Calculated properties

DyInS₃ (R32, No. 155) was studied in r2SCAN+rVV10, where its formation enthalpy equals -1.54 eV per atom. F₆FeV (R3̄, No. 148) was studied in DFT-HSE06, where its formation enthalpy equals -3.03 eV per atom. Within DFT-PBE, FeTaO₄ (iron(III) tantalate) (I4₁md, No. 109) is found to have a formation enthalpy of -2.14 eV per atom. CuNbSe₆Zr₂ (R3̄, No. 148) was studied in r2SCAN+rVV10, where its formation enthalpy equals -1.17 eV per atom. CdO₃Sr₂ (Pnma, No. 62) was studied in DFT-r2SCAN, where its formation enthalpy equals -2.28 eV per atom. Within DFT-PBE, GdOBr (Pmmn) is found to have a formation enthalpy of -2.84 eV per atom. B₃HLiNb (Imma, No. 74) (nonmagnetic calculation) was studied in DFT-r2SCAN, where its formation enthalpy equals -0.56 eV per atom. GaLiSSe (Pna2₁, No. 33) was studied in DFT-HSE06, where its formation enthalpy equals -1.10 eV per atom. B₂CaO₆Si (I4̄2d, No. 122) was studied in DFT-PBE, where its formation enthalpy equals -2.64 eV per atom. Within r2SCAN+rVV10, dreyerite (bismuth vanadate) is found to have a formation enthalpy of -2.15 eV per atom. Li₂MnSn (P4/nmm, No. 129) was studied in DFT-r2SCAN, where its formation enthalpy equals -0.34 eV per atom. Within r2SCAN+rVV10, AuInS2 (I-42d) is found to have a formation enthalpy of -0.36 eV per atom. Within r2SCAN+rVV10, LiCuO2 (P3m1) is found to have a formation enthalpy of -1.25 eV per atom. AuF₄Tl (P3₁, No. 144) was studied in DFT-r2SCAN, where its formation enthalpy equals -1.54 eV per atom. As measured, MnO2 (P42/mnm) has a formation enthalpy of -124.2 kcal/mol, or -1.795 eV/atom (pyrolusite, 298 K). Within r2SCAN+U, rutile manganese dioxide is found to have a formation enthalpy of -1.84 eV per atom. Within DFT-r2SCAN, BaI₆KLa (P3̄1c, No. 163) is found to have a formation enthalpy of -1.84 eV per atom. Hf2Zr3GaAl3 (P63/mcm) was studied in DFT-r2SCAN, where its formation enthalpy equals -0.47 eV per atom. CuPSiZr (P4/nmm, No. 129) was studied in DFT-r2SCAN, where its formation enthalpy equals -0.79 eV per atom. Within DFT-r2SCAN, EuRh2H4 (I41/a) is found to have a formation enthalpy of -0.42 eV per atom. Within DFT-r2SCAN, Ba₃Nb₄O₁₂ (I4/mmm, No. 139) is found to have a formation enthalpy of -3.12 eV per atom. Within DFT-PBE, Heusler Cu₂InY (Fm3̄m, No. 225) is found to have a formation enthalpy of -0.34 eV per atom. Cs2CrI2Cl2 (Cmce) was studied in DFT-PBE, where its formation enthalpy equals -1.34 eV per atom. Within DFT-PBE, Ti2NbCu (P4/mmm) is found to have a formation enthalpy of -0.03 eV per atom. HoVB4 (P6/mmm) was studied in DFT-PBE, where its formation enthalpy equals -0.70 eV per atom. Within DFT-r2SCAN, Na₂Ni₂O₆Sn (C2, No. 5) is found to have a formation enthalpy of -1.51 eV per atom. Within HSEsol, Cl₄Hf₃S₂Te₂ (P2, No. 3) is found to have a formation enthalpy of -1.62 eV per atom. Within DFT-r2SCAN, B₂Co₂Th (I4/mmm, No. 139) is found to have a formation enthalpy of -0.48 eV per atom. NiO₆Rb₃ (C2/c, No. 15) was studied in r2SCAN+U, where its formation enthalpy equals -1.07 eV per atom. Within r2SCAN+rVV10, Cs₂I₄Mg (I4/mmm, No. 139) is found to have a formation enthalpy of -1.54 eV per atom. Within DFT-r2SCAN, BiBrGd₄O₄ (P4₂/mmc, No. 131) is found to have a formation enthalpy of -3.04 eV per atom. Within DFT-r2SCAN, GaLiO₆Pd₂ (C2/m, No. 12) is found to have a formation enthalpy of -1.14 eV per atom. CrO₅Sr₃ (P4/mmm, No. 123) was studied in r2SCAN+U, where its formation enthalpy equals -2.85 eV per atom.